First-principles data

Compound  Symmetry  Case  Theory  Remark  ΔE_f [eV]
Hf2Mg2Pt3  R3m, no. 160  neutral Pt vacancy (site 1 of 3), supercell size: 28 atoms, reference: pure elements  MS-B86bl  doubtful: it includes the strain energy of another functional's geometry  3.83